r²SCAN-D4/SMD//B3LYP-D4 with no outer waters predicts that the aqueous conversion of [Ru(C6H4O2)2(OH)(H2O)]²⁻ (octahedral, doublet, ligand bound by 4 phenolic O) to [Ru(C6H4O2)2(OH)]²⁻ (square pyramidal, quartet, ligand bound by 4 phenolic O) (balanced by liquid water; ligand, in any protonation state: catecholate) (remark: not checked against measurements) has a ΔG⦵ at 25 °C of 40.5 kJ/mol. r²SCAN+rVV10 on r²SCAN geometries gives cleavage fracture on a (111) plane decorated with P_Si substitutional defects in Si (space group #227) (7.8 P atoms/nm² (1 per primitive in-plane cell), charge-neutral supercell, cleaved between atomic layers 2.36 Å apart) (remark: not checked against measurements) a change in rigid work of separation per P atom relative to the pure crystal of -1.36 eV, a maximum traction under rigid separation (estimated at the r2SCAN peak-traction opening) of 18.2 GPa and a relative shift of the maximum traction from the pure-crystal value, estimated at the opening of maximum traction in r2SCAN of -19.8 %. harmonic transition-state theory on rev-vdW-DF2 gives the reaction MoCp2Cl2* + Si* → MoCp2Cl* + SiCl* on Mo(110) precovered with 11.4 Si per nm² (1.75 nm² cell) (remark: this method missed its lab check on clean surfaces' barriers; the surface itself rearranges; may be too fast, as any rise to the separated fragments isn't counted) a log10 of the forward rate constant in s⁻¹ at 200 °C, per site at unit coverages of 5.8, a log10 of the forward rate constant in s⁻¹ at 300 °C, per site at unit coverages of 7.2 and a log10 of the forward rate constant in s⁻¹ at 400 °C, per site at unit coverages of 8.2. hybrid DFT (HSE06) predicts that O-site N in amorphous Ga-Zn mixed oxide ([Ga]:[Zn] = 1:1) (mean over sites, EF = Ec, versus ½N₂ and ½O₂) (remark: a learned potential made the glass; not checked against measurements, and a related check on crystals missed) has a defect formation energy E^f[X^q] for q = +1 of 6.21 eV and a defect formation energy E^f[X^q] for q = -1 of 3.38 eV. r²SCAN+rVV10//rev-vdW-DF2 predicts that NH₃ on NH/Ru(101̄5) at a precoverage of 8.9 NH/nm² (cell cross-section 1.35 nm^2) (remark: the same calculation in rev-vdW-DF2 missed its lab check on clean surfaces) has an adsorbate binding energy (negative = attractive) of -1.04 eV and a ΔE_ads relative to the clean surface (positive = weaker adsorption) of 0.44 eV. DFT (LDA) gives polar orthorhombic (Pca21) Hf₀.₅Zr₀.₅O₂ with Al on 12.5% of the cation sites and Mo on 6.25% of the cation sites (no applied stress, random alloy modelled by one Hf₁₃Zr₁₃Al₄Mo₂O₆₄ SQS, single-domain, axis convention: 1 the longest axis, 3 parallel to P on the fluorite-referenced branch) (remark: not checked against measurements) an elastic constant C44 of 65 GPa, an elastic constant C55 of 51 GPa and an elastic constant C66 of 100 GPa. r²SCAN on r²SCAN+rVV10 geometries gives the reaction Si-N + H2 → Si-H + H-N of one molecule with one Si-N bond in hydrogenated amorphous silicon carbon nitride (SiCN:H) with 21 at.% H (model composition Si₄₆N₃₂C₂₆H₂₈) (attack on Si bonded to 4 N, cleaving one typical 1.79 Å bond to N that links 3 Si, at 115° and 124° to that bond) (remark: not checked against measurements; the glass is a bond-switching model; this glass's gap and easiest reactions may be those of defects) an E(pre-reaction complex) − E(empty glass) − E(free molecule) of 0.58 eV. hybrid DFT (HSE06) gives H interstitial near the Si(001) interface with Si₃N₄ (interface 1, 0.4 Å deep in a-Si₃N₄, charge +1 with 1 N neighbours, charge -1 with 1 Si neighbours, Fermi energy at the silicon valence-band top, H₂-molecule reservoir) (remark: one site in one model; not checked against measurements) an E^f (q = -1) of 1.68 eV. PBEsol on HSE06 geometries gives a zirconium–calcium defect pair (Zr_Hf–Ca_Hf) in monoclinic HfO₂ (space group #14) (charge -1, spin 1/2, about C1 symmetry, nucleus: Hf with 7 O at 2.03 to 2.34 Å, 2.04 Å from the atom with the most spin) (remark: this charge is never the stable one) a local spin population from Voronoi analysis of -0.011 electrons. DFT (r2SCAN) gives an O atom (bonded to 3 In and 1 Ga; 3.96 Å from the defect) at an O vacancy with one H 2.5 Å away (charge -1; as H on metal; the missing O was bonded to 3 In and 1 Zn; the metals nearest to the vacant site are In at 1.6 Å, In at 1.8 Å, Zn at 2.7 Å, In at 2.7 Å and In at 3.3 Å) in amorphous In-Ga-Zn oxide (In:Ga:Zn = 5:1:3) (remark: such values missed their lab check; a learned potential made the glass; metals trap two of the electrons, and in HSE06 such forms are almost never as stable as charge +1) an electric quadrupole coupling constant C_Q of the O-17 nucleus of -2.83 MHz and a ηQ of 0.87. hybrid DFT (HSE06) predicts that a niobium substitutional on aluminum (Nb_Al) in ordered In₀.₂₅Al₀.₇₅P (space group #215) (alloy with an ordered atomic arrangement) (remark: less sure for a partly filled d or f shell; a charge may not be stable; the host's gap may be too narrow) has an ε(+2/+1) − Ev of 0.25 eV, an Ec − ε(+2/+1) of 2.15 eV, an acceptor ionization energy (0/-1) of 2.31 eV and an Ec − ε(0/-1) of 0.09 eV. DD-PBE0 on r²SCAN geometries gives an added molybdenum atom in amorphous SiOₓ at x = 1.75 (q = +1, mean over supercells) (remark: not checked against measurements; the glass is a bond-switching model) an Em (10 Å, from lowest-energy site) of 0.99 eV. ωB97X-D3(BJ) gives the gas-phase reaction of CoH(PF₃)₃ with CH₄ giving the oxidative-addition product CoH₂(CH₃)(PF₃)₃ a Hirshfeld partial charge on the Co atom of the first reactant of -0.18 e, a length of the reacting C–H bond in the second reactant of 1.10 Å, a Mayer's bond order for the reacting carbon-hydrogen bond in the second-listed reactant of 1.00 and a net atomic charge of C in the second reactant from Hirshfeld analysis of -0.17 e. PBEsol + non-self-consistent spin-orbit coupling on rescaled r²SCAN geometries predicts that Nb3Al (space group Pm-3n) (remark: not checked against measurements) has a bulk Sharvin conductance per unit area in the [001] direction at 300 K of 0.904 ×10¹⁵ S/m². r²SCAN+rVV10//rev-vdW-DF2 gives the elementary step Si(CH₃)₂(OC(CH₃)(CHC(CH₃)(O)))* → Si(CH₃)₂* + acac* over Cu(111) (acac: acetylacetonate) (remark: not checked against measurements) an energy change of the surface reaction, each species adsorbed on its own of 0.64 eV. hybrid DFT (HSE06) gives V_Ga near the Al₂O₃/In₀.₅Ga₀.₅As(001) interface with As termination (8.3 Å from interface 1 toward the In₀.₅Ga₀.₅As bulk, top As-terminated (001) In₀.₅Ga₀.₅As/Al₂O₃ boundary, bonds to 4 As) (remark: one site in one model; a metastable level; not converged with the cell's size; a broken-symmetry spin state; this method missed its lab check) an ε(-1/-2) − E_VBM, In₀.₅Ga₀.₅As of 0.15 eV, a trap level (-1/-2) below EC of In₀.₅Ga₀.₅As of 0.37 eV, a defect level (-1/-2) above EV of a-Al₂O₃ of 4.21 eV and a CTL (-1/-2) depth below the a-Al₂O₃ CBM of 1.23 eV.